DFT results

compound; space group; functional; mean electron effective mass [electron masses]
HfPtSi; F-43m; DFT-LDA; 1.04
AlS3TeTlZn; P1; r2SCAN+rVV10; 0.23
NaLi3TiS4; P-43m; TASK; 2.65
Ti3S5O; P31m; rVV10; 1.11
PtSeSr2; R-3m; mBJ; 0.30
GaHfInMgO6; R3; GGA-PBEsol; 0.33
SrAl2Te4; P4/nbm; MN15-L; 0.35
CN4Zr2; P-3m1; HSE; 0.71
Pb2HfTiO6; Cm; r²SCAN; 0.41
CuLu3Sb2Te2; P-4m2; HSE; 0.95
O8V2W; Cm; r²SCAN; 1.27
caesium azide; R-3m; DFT-LDA; 0.74